Simulation summary

compound & symmetry & case & functional & valence band maximum below the vacuum level [eV] & lab value \\
\hline
Hg$_{3}$SeTe$_{2}$ & P3m1 & (11-20) surface, 4.5 Å thick layer & HSE06 & 5.5 & - \\
rock-salt CsCl & Fm-3m & (110) surface, 17.5 Å film & PBEsol & 5.5 & CsCl (Pm-3m): ionisation energy 7.71 eV (photoelectric threshold) \\
α-SnO & P4/nmm & freestanding sheet, N = 4 layers & PBE+D3(BJ) & 4.2 & SnO (P4/nmm): ionisation energy 4.65 eV (film, p-type, measured in air, photoelectron spectroscopy in air) \\
A-type Y$_{2}$O$_{3}$ & - & (0001) surface, 5.8 Å thick layer & PBEsol & 6.4 & - \\
akimotoite (MgSiO$_{3}$) & R-3 & (0001) surface, 9.1 Å thick layer & TPSS & 5.1 & - \\
InAl$_{2}$P$_{3}$ & P3m1 & (11-20) surface, 4.0 Å thick layer & PBEsol & 5.9 & - \\
MoS$_{2}$ & - & freestanding sheet & PBEsol & 6.0 & - \\
SnGeSTe & R3m & (11-20) surface, 8.3 Å thick layer & PBEsol & 4.7 & - \\